Formula	System	Method	Remark	Bond length Mn-O [Å]	Shortest bond length Mn-O (to the surface) [Å]	Longest bond length Mn-O (to the surface) [Å]	Height above the adsorbate-free surface's top heavy atom [Å]
α-cristobalite SiO2(101) with 4.9 single silanols per nm²	Mn atom (in CHMnO2; bonded to O, and to 3 O of the surface) of the adsorbed product of the step O-Mn(EtCp)* + HCOOH → O-Mn(O2CH)* + EtCpH (earlier: Mn(EtCp)2 binds at O-H and loses EtCp as EtCpH), coverage 0.61 per nm²	r²SCAN+rVV10	the product may have lower forms	2.00	1.89	2.40	0.4